First-principles data

1. cobalt aluminide [Pm-3m, No. 221], relaxed shear on the (110) plane in the [001] direction at a fixed hydrostatic pressure of −2 GPa, stress and strain measured from equilibrium at that pressure: DFT (r2SCAN) (remark: run without spin, though a magnetic state lies lower at the highest stress) distance between the Co-Al neighbours that the load stretches most (at 17.5% shear strain) 2.716 Å, distance between the Co-Al neighbours that the load stretches most (at 21% shear strain) 2.779 Å, distance between the Co-Al neighbours that the load stretches most (at 24.5% shear strain) 2.843 Å, distance between the Co-Al neighbours that the load stretches most (at 28% shear strain) 2.908 Å, distance between the Co-Al neighbours that the load stretches most (at 31.5% shear strain) 2.974 Å, distance between the Co-Al neighbours that the load stretches most (at 35% shear strain) 3.039 Å